{"compound": "tetragonal magnesium rhodium tin germanide Mg2Rh4SnGe", "space_group": "P4/mmm", "method": "r²SCAN", "modulus of the germanium nuclear quadrupole coupling e²Qq/h [MHz]": 2.06, "highest pure quadrupole resonance frequency of germanium [MHz]": 0.344}
{"compound": "tetragonal AuBrI2K", "space_group": "I4/mmm", "method": "r2SCAN+rVV10", "modulus of the iodine nuclear quadrupole coupling e²Qq/h [MHz]": 1348, "highest pure quadrupole resonance frequency of iodine [MHz]": 404, "electric field gradient Vzz at Br [×10²¹ V/m²]": 43.5, "electric field gradient asymmetry η at the bromine nucleus": 0.00, "modulus of the bromine nuclear quadrupole coupling e²Qq/h [MHz]": 325, "highest pure quadrupole resonance frequency of bromine [MHz]": 163}
{"compound": "ScZrPtGa", "space_group": "Amm2", "method": "r²SCAN", "modulus of the zirconium nuclear quadrupole coupling e²Qq/h [MHz]": 18.6, "highest pure quadrupole resonance frequency of zirconium [MHz]": 5.58, "electric field gradient Vzz at Ga [×10²¹ V/m²]": 4.69, "electric field gradient asymmetry η at the gallium nucleus": 0.13, "modulus of the gallium nuclear quadrupole coupling e²Qq/h [MHz]": 19.4, "highest pure quadrupole resonance frequency of gallium [MHz]": 9.72}
{"compound": "hexagonal LaNi2Al9 intermetallic", "space_group": "P6/mmm", "method": "r²SCAN", "modulus of the nickel nuclear quadrupole coupling e²Qq/h [MHz]": 8.62, "highest pure quadrupole resonance frequency of nickel [MHz]": 4.31}
{"compound": "rhombohedral palladium gold bismuth antimonide Pd3AuBi6Sb2", "space_group": "R-3", "method": "r2SCAN+rVV10", "modulus of the bismuth nuclear quadrupole coupling e²Qq/h [MHz]": 149, "highest pure quadrupole resonance frequency of bismuth [MHz]": 23.9, "electric field gradient Vzz at Sb [×10²¹ V/m²]": 8.14, "electric field gradient asymmetry η at the antimony nucleus": 0.00, "modulus of the antimony nuclear quadrupole coupling e²Qq/h [MHz]": 107, "highest pure quadrupole resonance frequency of antimony [MHz]": 32.1}
{"compound": "CsK(BH4)2", "space_group": "R-3m", "method": "r²SCAN", "modulus of the potassium nuclear quadrupole coupling e²Qq/h [MHz]": 0.041, "highest pure quadrupole resonance frequency of potassium [MHz]": 0.021, "electric field gradient Vzz at B [×10²¹ V/m²]": -0.127, "electric field gradient asymmetry η at the boron nucleus": 0.00, "modulus of the boron nuclear quadrupole coupling e²Qq/h [MHz]": 0.124, "highest pure quadrupole resonance frequency of boron [MHz]": 0.062}
{"compound": "tetragonal strontium manganese copper arsenide SrMnCuAs2", "space_group": "I-4m2", "method": "r²SCAN", "modulus of the manganese nuclear quadrupole coupling e²Qq/h [MHz]": 14.7, "highest pure quadrupole resonance frequency of manganese [MHz]": 4.40, "electric field gradient Vzz at Cu [×10²¹ V/m²]": 1.40, "electric field gradient asymmetry η at the copper nucleus": 0.00, "modulus of the copper nuclear quadrupole coupling e²Qq/h [MHz]": 7.46, "highest pure quadrupole resonance frequency of copper [MHz]": 3.73}
{"compound": "monoclinic MoCoNi3 intermetallic", "space_group": "Cm", "method": "r²SCAN", "modulus of the cobalt nuclear quadrupole coupling e²Qq/h [MHz]": 22.0, "highest pure quadrupole resonance frequency of cobalt [MHz]": 4.69}
{"compound": "orthorhombic CaLa2Au3 intermetallic", "space_group": "Cmmm", "method": "r²SCAN", "modulus of the lanthanum nuclear quadrupole coupling e²Qq/h [MHz]": 17.6, "highest pure quadrupole resonance frequency of lanthanum [MHz]": 3.71}
{"compound": "hexagonal strontium cobalt nitride Sr3CoN3", "space_group": "P63/m", "method": "r²SCAN", "modulus of the cobalt nuclear quadrupole coupling e²Qq/h [MHz]": 99.7, "highest pure quadrupole resonance frequency of cobalt [MHz]": 21.4, "electric field gradient Vzz at N [×10²¹ V/m²]": -1.77, "electric field gradient asymmetry η at the nitrogen nucleus": 0.52, "modulus of the nitrogen nuclear quadrupole coupling e²Qq/h [MHz]": 0.877, "highest pure quadrupole resonance frequency of nitrogen [MHz]": 0.773}
{"compound": "triclinic At2CaH", "space_group": "P-1", "method": "r2SCAN+rVV10", "modulus of the hydrogen nuclear quadrupole coupling e²Qq/h [MHz]": 0.223, "highest pure quadrupole resonance frequency of hydrogen [MHz]": 0.168}
{"compound": "Rb3LiZn2F8", "space_group": "P-3m1", "method": "r²SCAN", "modulus of the zinc nuclear quadrupole coupling e²Qq/h [MHz]": 11.8, "highest pure quadrupole resonance frequency of zinc [MHz]": 3.54}
{"compound": "tetragonal At2CaCl2Cs2", "space_group": "I4/mmm", "method": "r2SCAN+rVV10", "modulus of the chlorine nuclear quadrupole coupling e²Qq/h [MHz]": 8.04, "highest pure quadrupole resonance frequency of chlorine [MHz]": 4.06}
{"compound": "tetragonal LaScTiIr2 intermetallic", "space_group": "I-4m2", "method": "r²SCAN", "modulus of the scandium nuclear quadrupole coupling e²Qq/h [MHz]": 15.6, "highest pure quadrupole resonance frequency of scandium [MHz]": 3.34, "electric field gradient Vzz at Ti [×10²¹ V/m²]": 1.91, "electric field gradient asymmetry η at the titanium nucleus": 0.00, "modulus of the titanium nuclear quadrupole coupling e²Qq/h [MHz]": 11.4, "highest pure quadrupole resonance frequency of titanium [MHz]": 2.44}
{"compound": "orthorhombic magnesium iron cobalt germanide Mg2FeCoGe2", "space_group": "Ibam", "method": "r²SCAN", "modulus of the germanium nuclear quadrupole coupling e²Qq/h [MHz]": 11.4, "highest pure quadrupole resonance frequency of germanium [MHz]": 1.76}
{"compound": "SrInSnH", "space_group": "P3m1", "method": "r2SCAN+rVV10", "modulus of the indium nuclear quadrupole coupling e²Qq/h [MHz]": 142, "highest pure quadrupole resonance frequency of indium [MHz]": 23.7, "electric field gradient Vzz at Sn [×10²¹ V/m²]": -10.0, "electric field gradient asymmetry η at the tin nucleus": 0.00, "electric field gradient Vzz at H [×10²¹ V/m²]": 0.33, "electric field gradient asymmetry η at the hydrogen nucleus": 0.00}